Calculated properties

At the PBEsol level, AgAuNiSb in P3m1 shows a calculated VBM–CBM gap of 0.00 eV. According to r2SCANh, ordered Sc0.5Ga2.5BN4 in P3m1 (keeping the ScAl5B2N8 lattice) has a calculated VBM–CBM gap of 3.24 eV. At the optB88-vdW level, V4Mo3Ru2 in P-3m1 (pressure: 8 GPa) shows a calculated VBM–CBM gap of 0.00 eV. At the HISS level, ScAuSe2 in R-3m shows a calculated VBM–CBM gap of 1.77 eV.